formula; symmetry; case; theory; remark; result
ZrSnSe₂S₂; #35; 2:2 superlattice; DFT (PBEsol); -; "density 4.857 g/cm³; mean nearest-neighbour distance 2.545 Å; lattice parameter a 8.711 Å; b-axis lattice constant 8.837 Å; length of lattice vector c 7.674 Å; avg. distance from S to its 3 NNs 2.559 Å"
Ga2SbAs; Pmn21; 2 + 2 superlattice; DFT (PBEsol); -; "density 5.468 g/cm³; mean nearest-neighbour distance 2.496 Å; lattice parameter a 4.165 Å; b-axis lattice constant 8.354 Å; length of lattice vector c 5.867 Å; avg. distance from Sb to its 4 NNs 2.628 Å"
AuCu2; P-3m1; -; DFT (PBEsol); -; "density 13.19 g/cm³; mean nearest-neighbour distance 2.551 Å; lattice parameter a 2.736 Å; length of lattice vector c 6.293 Å; avg. distance from Cu to its 12 NNs 2.663 Å"
TaNbMo₂S₈; #6; 1:1 superlattice; GFN1-xTB (tight binding); -; volume 16.5 Å³ per atom
TiPtSiGe; #4; 2:2 superlattice; PET-OMAD-S (machine-learned potential); -; incompressibility 145 GPa
GaTe (gallium telluride); -; nanosheet, bilayer, one layer rotated by 180°, Te at the hollow site; HSEsol; -; calculated direct band gap 1.793 eV
CdZnO2; P3m1; -; SevenNet-0 (machine-learned potential); -; volume 14.6 Å³ per atom
PtTe2; -; sheet, two layers, turned 180°, Te over Pt; PBE+D3(BJ); -; calculated energy gap 0.00 eV
ScAlO₃ (scandium aluminate); #8; -; DFT (PBEsol); -; directional harmonic mean hole mass ⟨1/mh*⟩⁻¹ 3.247 m_0
NiPdGe₂; #11; 1:1 superlattice; DFT (PBEsol); -; electronic density of states near the Fermi level (within about 0.4 eV) 0.329 states/eV per atom
Pb₄C₂SnGe; #156; 1:1 superlattice; DFT (LDA); -; volume 24.6 Å³ per atom
MnFeNi₂Ge₂; #187; 2:2 superlattice; DFT (PBE); -; "electronic density of states near the Fermi level (within about 0.4 eV) 0.804 states/eV per atom; spin polarization ratio near the Fermi energy -35.51 %; highest spin magnetic moment among all atomic sites 2.858 μ_B"
Hf₃Zr₃AlSn; #148; 2:2 superlattice; PET-OMat-S (machine-learned potential); -; volume 21.5 Å³ per atom
LaGe₂ (lanthanum digermanide); #191; -; DFT (PBEsol); -; electronic density of states near the Fermi level (within about 0.4 eV) 0.604 states/eV per atom
ZnCdSe2; P3m1; -; PBE+D3; doubtful: it includes the strain energy of another functional's geometry; formation energy from the elements -0.63 eV per atom
Bi₂SeTe₂; -; nanosheet, two monolayers in the same orientation, tellurium above bismuth; vdW-DF-cx; -; E_vac − E_VBM 5.21 eV
HfScV2Al4Sb4; C222; 2 + 2 superlattice; DFT (PBE); -; electronic density of states near the Fermi level (within about 0.4 eV) 0.536 states/eV per atom
WMoSe₂S₂; #187; 2:2 superlattice; PBE+D3(BJ); -; "density 7.505 g/cm³; mean nearest-neighbour distance 2.469 Å; lattice parameter a 3.214 Å; length of lattice vector c 12.41 Å; avg. distance from S to its 3 NNs 2.414 Å; avg. distance from Se to its 3 NNs 2.525 Å"
BaSrTi₂O₆ (BST50); #123; 1:1 superlattice; DFT (LDA); -; electron effective mass 0.55 m_0
SnGeSe₂; #36; -; DFT (PBEsol); -; "lattice parameter a 5.776 Å; b-axis lattice constant 5.804 Å; length of lattice vector c 11.70 Å; density 5.913 g/cm³; mean nearest-neighbour distance 2.691 Å; avg. distance from Se to its 6 NNs 2.912 Å"
Cs₂SnPbCl₆; #123; 2:2 superlattice; PET-OMat-S (machine-learned potential); -; volume 36.8 Å³ per atom
WTe2; -; sheet, two layers, parallel, Te over W; DFT (LDA); doubtful; E_vac − E_VBM 4.24 eV
GeSb₂S₄; -; nanosheet; hybrid DFT (HSE06); -; calculated energy gap 0.47 eV
WSeTe; -; sheet, two layers, turned 180°, Te over W; rev-vdW-DF2; -; "lattice parameter a 3.416 Å; mean nearest-neighbour distance 2.615 Å; thickness between the outermost atoms 10.31 Å; centre-to-centre interlayer spacing 6.802 Å"